Calculated properties

GGA-PBEsol predicts that Li2CdZnF6 in R3 has a mean atomic volume of 11.1 Å³ per atom.
GGA-PBE gives MnFe2CoNi8 in Pmm2 an a of 3.539 Å, a b of 3.572 Å, a lattice constant c of 10.63 Å, a ρ of 8.586 g cm⁻³ and a mean nearest-neighbour (NN) spacing of 2.487 Å.
r²SCAN predicts that Heusler Ru2MnSn (remark: not the ground state) has a Debye temperature derived from elastic moduli of 423.0 K.
r²SCAN gives Ge5C7 in Cm (-0.75% (010) biaxial strain) an a of 13.37 Å, a b of 2.866 Å, a lattice constant c of 7.754 Å, a ρ of 5.083 g cm⁻³, a mean nearest-neighbour (NN) spacing of 1.753 Å and a shortest C–X distance (X in the first shell) of 1.339 Å.
MACE-MPA-0 (machine-learned potential) predicts that Ga3AlO6 in R-3 has a mean atomic volume of 9.6 Å³ per atom.
GGA-PBEsol predicts that In3AsSb2 in I-4m2 (+1.5% (001) biaxial strain) has a total energy per atom referenced to zero strain of 2.583 meV per atom and a mean in-plane normal stress in the tension-positive convention of 0.855 GPa.
GGA-PBEsol gives Ru5Rh in P-3m1 (+2.4% (0001) biaxial strain) a density of states N(E) averaged over approximately E_F ± 0.4 eV of 0.969 states/eV per atom.
GGA-PBE predicts that MnFeNi in I4mm (+1.5% strain applied along the [001] axis) (remark: not the ground state) has an avg. transverse strain ε_T of -0.421 %.
GGA-PBEsol predicts that Al2TaNbS8 in C2 (+3% (001) biaxial strain) has a total energy per atom referenced to zero strain of 4.888 meV per atom and a mean in-plane normal stress in the tension-positive convention of 1.124 GPa.
GGA-PBEsol gives RuV2NbO8 in Cmmm an E_f of -2.25 eV per atom.
GGA-PBEsol gives Si2CGe in P3m1 (-0.5% biaxial strain in the (0001) plane) a mean atomic volume of 14.8 Å³ per atom.
LDA gives Ge2Y2Te5 in P-3m1 (remark: doubtful: it includes the strain energy of another functional's geometry) an E_f of -0.76 eV per atom.